Q: What does scalar-relativistic r2SCAN give for an isolated pair of neutral Be and Hf atoms (lowest electronic state found, spin-unrestricted)?
A: The expectation value of S² at a separation of 1.6 Å is 0.00, the expectation value of S² at a separation of 1.8 Å is 6.01, the expectation value of S² at a separation of 2 Å is 2.87 and the expectation value of S² at a separation of 2.2 Å is 2.77.

Task: estimate the scalar-relativistic r2SCAN result for an isolated pair of neutral Ca and Pt atoms (lowest electronic state found, spin-unrestricted).
Answer: expectation value of S² at a separation of 0.3 Å 2.01, expectation value of S² at a separation of 0.35 Å 2.01, expectation value of S² at a separation of 0.4 Å 2.01, expectation value of S² at a separation of 0.45 Å 2.02, expectation value of S² at a separation of 0.5 Å 2.01 and expectation value of S² at a separation of 0.6 Å 2.00

Q: What does scalar-relativistic r2SCAN give for an isolated pair of neutral Si and Sn atoms (lowest electronic state found, spin-unrestricted)?
A: The expectation value of S² at a separation of 1.3 Å is 0.00, the expectation value of S² at a separation of 1.4 Å is 0.00, the expectation value of S² at a separation of 1.5 Å is 0.00, the expectation value of S² at a separation of 1.6 Å is 0.00, the expectation value of S² at a separation of 1.8 Å is 0.00 and the expectation value of S² at a separation of 2 Å is 2.01.

Task: estimate the scalar-relativistic r2SCAN result for an isolated pair of neutral I and W atoms (lowest electronic state found, spin-unrestricted).
Answer: expectation value of S² at a separation of 1.5 Å 0.76, expectation value of S² at a separation of 1.6 Å 3.77, expectation value of S² at a separation of 1.8 Å 8.77, expectation value of S² at a separation of 2 Å 8.77, expectation value of S² at a separation of 2.2 Å 8.77 and expectation value of S² at a separation of 2.4 Å 8.77

Task: estimate the scalar-relativistic r2SCAN result for a free pair of neutral iron and antimony atoms (different orbitals for different spins, lowest state found).
Answer: expectation value of S² at a separation of 0.3 Å 0.75, expectation value of S² at a separation of 0.35 Å 3.77, expectation value of S² at a separation of 0.4 Å 0.83, expectation value of S² at a separation of 0.45 Å 3.76, expectation value of S² at a separation of 0.5 Å 3.76 and expectation value of S² at a separation of 0.6 Å 3.76

Q: What does scalar-relativistic r2SCAN give for a free pair of neutral helium and mercury atoms (different orbitals for different spins, lowest state found)?
A: The expectation value of S² at a separation of 1.4 Å is 0.00, the expectation value of S² at a separation of 1.5 Å is 0.00, the expectation value of S² at a separation of 1.6 Å is 0.00, the expectation value of S² at a separation of 1.8 Å is 0.00, the expectation value of S² at a separation of 2 Å is 0.00 and the expectation value of S² at a separation of 2.2 Å is 0.00.

Q: What does scalar-relativistic r2SCAN give for an isolated pair of neutral He and Au atoms (lowest electronic state found, spin-unrestricted)?
A: The expectation value of S² at a separation of 0.8 Å is 0.75, the expectation value of S² at a separation of 0.9 Å is 0.75, the expectation value of S² at a separation of 1 Å is 0.75, the expectation value of S² at a separation of 1.1 Å is 0.75, the expectation value of S² at a separation of 1.2 Å is 0.76 and the expectation value of S² at a separation of 1.3 Å is 0.76.

Q: What does scalar-relativistic r2SCAN give for a free pair of neutral argon and selenium atoms (different orbitals for different spins, lowest state found)?
A: The expectation value of S² at a separation of 1.8 Å is 0.00, the expectation value of S² at a separation of 2 Å is 0.00, the expectation value of S² at a separation of 2.2 Å is 0.00, the expectation value of S² at a separation of 2.4 Å is 2.01, the expectation value of S² at a separation of 2.6 Å is 2.01 and the expectation value of S² at a separation of 2.8 Å is 2.01.

Task: estimate the scalar-relativistic r2SCAN result for a free pair of neutral scandium and antimony atoms (different orbitals for different spins, lowest state found).
Answer: expectation value of S² at a separation of 1.2 Å 2.02, expectation value of S² at a separation of 1.3 Å 2.01, expectation value of S² at a separation of 1.4 Å 2.01, expectation value of S² at a separation of 1.5 Å 2.01, expectation value of S² at a separation of 1.6 Å 0.56 and expectation value of S² at a separation of 1.8 Å 0.48

Q: What does scalar-relativistic r2SCAN give for a free pair of neutral magnesium and chlorine atoms (different orbitals for different spins, lowest state found)?
A: The expectation value of S² at a separation of 0.9 Å is 0.76, the expectation value of S² at a separation of 1 Å is 0.76, the expectation value of S² at a separation of 1.1 Å is 0.75, the expectation value of S² at a separation of 1.2 Å is 0.75, the expectation value of S² at a separation of 1.3 Å is 0.75 and the expectation value of S² at a separation of 1.4 Å is 0.75.

Q: What does scalar-relativistic r2SCAN give for a free pair of neutral helium and hafnium atoms (different orbitals for different spins, lowest state found)?
A: The expectation value of S² at a separation of 0.8 Å is 2.01, the expectation value of S² at a separation of 0.9 Å is 2.01, the expectation value of S² at a separation of 1 Å is 2.01, the expectation value of S² at a separation of 1.1 Å is 2.01, the expectation value of S² at a separation of 1.2 Å is 2.01 and the expectation value of S² at a separation of 1.3 Å is 2.02.

Task: estimate the scalar-relativistic r2SCAN result for a free pair of neutral neon and tungsten atoms (different orbitals for different spins, lowest state found).
Answer: expectation value of S² at a separation of 1.2 Å 0.00, expectation value of S² at a separation of 1.3 Å 6.05, expectation value of S² at a separation of 1.4 Å 6.05, expectation value of S² at a separation of 1.5 Å 6.04, expectation value of S² at a separation of 1.6 Å 6.04 and expectation value of S² at a separation of 1.8 Å 6.06

Q: What does scalar-relativistic r2SCAN give for a free pair of neutral calcium and krypton atoms (different orbitals for different spins, lowest state found)?
A: The expectation value of S² at a separation of 0.25 Å is 0.00, the expectation value of S² at a separation of 0.3 Å is 0.00, the expectation value of S² at a separation of 0.35 Å is 0.00, the expectation value of S² at a separation of 0.4 Å is 0.00, the expectation value of S² at a separation of 0.45 Å is 0.00 and the expectation value of S² at a separation of 0.5 Å is 0.00.

Task: estimate the scalar-relativistic r2SCAN result for an isolated pair of neutral Mg and Tl atoms (lowest electronic state found, spin-unrestricted).
Answer: expectation value of S² at a separation of 2 Å 0.78, expectation value of S² at a separation of 2.2 Å 0.78, expectation value of S² at a separation of 2.4 Å 0.78, expectation value of S² at a separation of 2.6 Å 0.77 and expectation value of S² at a separation of 2.8 Å 0.76

Task: estimate the scalar-relativistic r2SCAN result for an isolated pair of neutral Al and Co atoms (lowest electronic state found, spin-unrestricted).
Answer: expectation value of S² at a separation of 0.15 Å 2.01, expectation value of S² at a separation of 0.2 Å 2.01, expectation value of S² at a separation of 0.25 Å 2.01, expectation value of S² at a separation of 0.3 Å 0.00, expectation value of S² at a separation of 0.35 Å 0.00 and expectation value of S² at a separation of 0.4 Å 0.00

Task: estimate the scalar-relativistic r2SCAN result for an isolated pair of neutral Na and La atoms (lowest electronic state found, spin-unrestricted).
Answer: expectation value of S² at a separation of 1.8 Å 2.06, expectation value of S² at a separation of 2 Å 2.13, expectation value of S² at a separation of 2.2 Å 2.20, expectation value of S² at a separation of 2.4 Å 2.26, expectation value of S² at a separation of 2.6 Å 2.25 and expectation value of S² at a separation of 2.8 Å 2.17

Q: What does scalar-relativistic r2SCAN give for a free pair of neutral cobalt and tin atoms (different orbitals for different spins, lowest state found)?
A: The expectation value of S² at a separation of 0.7 Å is 3.76, the expectation value of S² at a separation of 0.8 Å is 3.76, the expectation value of S² at a separation of 0.9 Å is 3.76, the expectation value of S² at a separation of 1 Å is 3.77, the expectation value of S² at a separation of 1.1 Å is 3.77 and the expectation value of S² at a separation of 1.2 Å is 0.83.

Q: What does scalar-relativistic r2SCAN give for a free pair of neutral bromine and antimony atoms (different orbitals for different spins, lowest state found)?
A: The expectation value of S² at a separation of 0.7 Å is 2.02, the expectation value of S² at a separation of 0.8 Å is 2.02, the expectation value of S² at a separation of 0.9 Å is 2.01, the expectation value of S² at a separation of 1 Å is 2.01, the expectation value of S² at a separation of 1.1 Å is 2.01 and the expectation value of S² at a separation of 1.2 Å is 2.01.

Task: estimate the scalar-relativistic r2SCAN result for an isolated pair of neutral N and Ru atoms (lowest electronic state found, spin-unrestricted).
Answer: expectation value of S² at a separation of 1 Å 0.75, expectation value of S² at a separation of 1.1 Å 0.75, expectation value of S² at a separation of 1.2 Å 0.75, expectation value of S² at a separation of 1.3 Å 0.75 and expectation value of S² at a separation of 1.4 Å 0.75

Task: estimate the scalar-relativistic r2SCAN result for a free pair of neutral niobium and bismuth atoms (different orbitals for different spins, lowest state found).
Answer: expectation value of S² at a separation of 0.4 Å 2.01, expectation value of S² at a separation of 0.45 Å 6.00, expectation value of S² at a separation of 0.5 Å 2.83, expectation value of S² at a separation of 0.6 Å 0.00, expectation value of S² at a separation of 0.7 Å 0.00 and expectation value of S² at a separation of 0.8 Å 0.00

Q: What does scalar-relativistic r2SCAN give for a free pair of neutral gallium and lead atoms (different orbitals for different spins, lowest state found)?
A: The expectation value of S² at a separation of 1.4 Å is 0.76, the expectation value of S² at a separation of 1.5 Å is 0.76, the expectation value of S² at a separation of 1.6 Å is 0.76, the expectation value of S² at a separation of 1.8 Å is 0.76, the expectation value of S² at a separation of 2 Å is 0.76 and the expectation value of S² at a separation of 2.2 Å is 3.76.

Task: estimate the scalar-relativistic r2SCAN result for a free pair of neutral cadmium and lutetium atoms (different orbitals for different spins, lowest state found).
Answer: expectation value of S² at a separation of 1.5 Å 3.75, expectation value of S² at a separation of 1.6 Å 3.75, expectation value of S² at a separation of 1.8 Å 3.76, expectation value of S² at a separation of 2 Å 3.76, expectation value of S² at a separation of 2.2 Å 1.00 and expectation value of S² at a separation of 2.4 Å 0.97

Task: estimate the scalar-relativistic r2SCAN result for an isolated pair of neutral F and K atoms (lowest electronic state found, spin-unrestricted).
Answer: expectation value of S² at a separation of 0.9 Å 0.00, expectation value of S² at a separation of 1 Å 0.00, expectation value of S² at a separation of 1.1 Å 0.00, expectation value of S² at a separation of 1.2 Å 0.00, expectation value of S² at a separation of 1.3 Å 0.00 and expectation value of S² at a separation of 1.4 Å 0.00

Q: What does scalar-relativistic r2SCAN give for a free pair of neutral fluorine and sodium atoms (different orbitals for different spins, lowest state found)?
A: The expectation value of S² at a separation of 1.4 Å is 0.00 and the expectation value of S² at a separation of 1.5 Å is 0.00.

Q: What does scalar-relativistic r2SCAN give for a free pair of neutral nitrogen and xenon atoms (different orbitals for different spins, lowest state found)?
A: The expectation value of S² at a separation of 0.2 Å is 0.75, the expectation value of S² at a separation of 0.25 Å is 0.75, the expectation value of S² at a separation of 0.3 Å is 0.75, the expectation value of S² at a separation of 0.35 Å is 0.75, the expectation value of S² at a separation of 0.4 Å is 0.75 and the expectation value of S² at a separation of 0.45 Å is 0.75.

Q: What does scalar-relativistic r2SCAN give for an isolated pair of neutral F and Xe atoms (lowest electronic state found, spin-unrestricted)?
A: The expectation value of S² at a separation of 0.5 Å is 0.76, the expectation value of S² at a separation of 0.6 Å is 0.75, the expectation value of S² at a separation of 0.7 Å is 0.75, the expectation value of S² at a separation of 0.8 Å is 0.75, the expectation value of S² at a separation of 0.9 Å is 0.76 and the expectation value of S² at a separation of 1 Å is 0.75.

Q: What does scalar-relativistic r2SCAN give for a free pair of neutral sodium and lutetium atoms (different orbitals for different spins, lowest state found)?
A: The expectation value of S² at a separation of 1.2 Å is 1.01, the expectation value of S² at a separation of 1.3 Å is 1.01, the expectation value of S² at a separation of 1.4 Å is 2.09, the expectation value of S² at a separation of 1.5 Å is 2.06, the expectation value of S² at a separation of 1.6 Å is 2.07 and the expectation value of S² at a separation of 1.8 Å is 2.08.

Task: estimate the scalar-relativistic r2SCAN result for a free pair of neutral nickel and strontium atoms (different orbitals for different spins, lowest state found).
Answer: expectation value of S² at a separation of 0.6 Å 2.06, expectation value of S² at a separation of 0.7 Å 0.00, expectation value of S² at a separation of 0.8 Å 0.00, expectation value of S² at a separation of 0.9 Å 0.00, expectation value of S² at a separation of 1 Å 0.00 and expectation value of S² at a separation of 1.1 Å 0.00

Q: What does scalar-relativistic r2SCAN give for an isolated pair of neutral Mo and Hg atoms (lowest electronic state found, spin-unrestricted)?
A: The expectation value of S² at a separation of 0.9 Å is 6.01, the expectation value of S² at a separation of 1 Å is 2.02, the expectation value of S² at a separation of 1.1 Å is 2.01, the expectation value of S² at a separation of 1.2 Å is 2.01, the expectation value of S² at a separation of 1.3 Å is 6.01 and the expectation value of S² at a separation of 1.4 Å is 6.01.

Task: estimate the scalar-relativistic r2SCAN result for an isolated pair of neutral Rb and Lu atoms (lowest electronic state found, spin-unrestricted).
Answer: expectation value of S² at a separation of 0.8 Å 0.00, expectation value of S² at a separation of 0.9 Å 0.00, expectation value of S² at a separation of 1 Å 0.00, expectation value of S² at a separation of 1.1 Å 2.01, expectation value of S² at a separation of 1.2 Å 1.01 and expectation value of S² at a separation of 1.3 Å 1.01

Task: estimate the scalar-relativistic r2SCAN result for a free pair of neutral gallium and palladium atoms (different orbitals for different spins, lowest state found).
Answer: expectation value of S² at a separation of 0.7 Å 0.76, expectation value of S² at a separation of 0.8 Å 0.76, expectation value of S² at a separation of 0.9 Å 3.76, expectation value of S² at a separation of 1 Å 3.76, expectation value of S² at a separation of 1.1 Å 0.76 and expectation value of S² at a separation of 1.2 Å 0.76

Task: estimate the scalar-relativistic r2SCAN result for an isolated pair of neutral Li and Cd atoms (lowest electronic state found, spin-unrestricted).
Answer: expectation value of S² at a separation of 1.4 Å 0.76, expectation value of S² at a separation of 1.5 Å 0.76, expectation value of S² at a separation of 1.6 Å 0.76, expectation value of S² at a separation of 1.8 Å 0.76, expectation value of S² at a separation of 2 Å 0.76 and expectation value of S² at a separation of 2.2 Å 0.76